Crystal & Space group & Case & Functional & Average nearest-neighbor distance [angstrom] & Film thickness (nucleus to nucleus) [angstrom] & Shortest interatomic distance [angstrom] \\
\hline
Mg2GeO4 & Fddd & (001) surface, 5.4 Å film & HSE06 hybrid DFT & 1.834 & 4.118 & 1.736 \\